Calculated properties

* C₂H₄B₂O₂ (C2/c): r2SCAN+rVV10 density 1.19 g/cm³, energy above competing phases 732 meV/atom, cohesive energy 4.56 eV/atom
* Y₂FeSbO₇ (Imma): r²SCAN density 5.80 g/cm³, energy above competing phases 10 meV/atom, cohesive energy 5.93 eV/atom; vs lab value: Y2FeSbO7 (pyrochlore, Fd-3m): density 5.811 g/cm³ (powder, calculated from X-ray cell)